compound, symmetry, case, functional, remark, result
Ga2CoFe4, "R-3m, #166", "(0001)-oriented surface, film thickness 17.4 Å", DFT-HSE06, doubtful: it includes the strain energy of another functional's geometry, specific surface energy 2.36 J/m²
TiBa6O8, "Fm-3m, #225", -, SevenNet-l3i5+D3(BJ) (machine-learned potential), -, shear modulus (VRH average) 41.60 GPa; isotropic Young's modulus in the Voigt–Reuss–Hill (VRH) scheme 105.5 GPa; C11 137.2 GPa; C12 44.72 GPa; C44 38.78 GPa; highest Γ-point phonon frequency of the simulation cell 519.0 1/cm
CuNi7Co6, "P3m1, #156", "Ag_Ni (site 6 of 7), doped with 14.3% silver", v2-sregTM, -, density of states N(E) averaged over approximately EF ± 0.4 eV 0.961 states/eV per atom; spin polarization P close to the Fermi level -66.66 %; largest local magnetic moment (spin contribution) 1.827 μB
NiRhP, "P4/nmm, #129", "(100)-oriented surface, film thickness 5.2 Å", DFT-PBEsol, -, density of states N(E) averaged over approximately EF ± 0.2 eV 0.566 states/eV per atom
Sr4P2ClBr, "P2/m, #10", -, DFT-PBEsol, doubtful, average electron effective mass 0.43 m_0
PtTa, "Pmma, #51", -, DFT-r2SCAN, -, density of states N(E) averaged over approximately EF ± 0.4 eV 0.508 states/eV per atom
Fe2Sb3, R-3c, -, DFT-r2SCAN, -, density of states N(E) averaged over approximately EF ± 0.2 eV 0.681 states/eV per atom; spin polarization P close to the Fermi level -33.01 %; largest local magnetic moment (spin contribution) 1.609 μB
BaLa2ZnO5, I4/mcm, "Ca substituting for Ba, 1 in 4", DFT (LDA), doubtful: it includes the strain energy of another functional's geometry, ΔE_sub 0.75 eV